Calculated properties

| Formula | Space group | Method | Formation energy [eV atom⁻¹] |
|---|---|---|---|
| LuCuO3 | #57 | r²SCAN+U+rVV10 | -2.28 |